Simulation summary

* adsorbate-free Cu(111), surface Cu atom (bonded to 9 Cu, and to Br and Sn of the adsorbate; level with the adsorbate-free surface's top heavy atom; one of 2 alike) beside reacted SnBr4 (split into Br2Sn (on Cu) and 2 × Br (on Cu)), coverage 1.14 per nm²: r2SCAN ΔSCF on r2SCAN+rVV10 geometries (remark: its lab check passed, but had no case like this; other products may be lower) Cu 2p3/2 core-electron binding energy (CEBE) from E_F on a scale anchored to one measured line 932.79 eV, Cu 2p3/2 relative binding energy (substrate line set to zero) -0.01 eV, initial-state Cu 2p3/2 chemical shift referenced to the substrate signal -0.17 eV, final-state contribution to the Cu 2p3/2 core-level shift relative to the substrate peak 0.16 eV